First-principles data

Calculations on ZrSi3Ge4 (P3m1) with SevenNet-0 (machine-learned potential) yield a volume per atom of 23.0 Å³/atom.